formula  symmetry  functional  calculated energy gap [eV]
Zn6Te3S2Se  P-4m2, no. 115  PBE0@PBE  2.59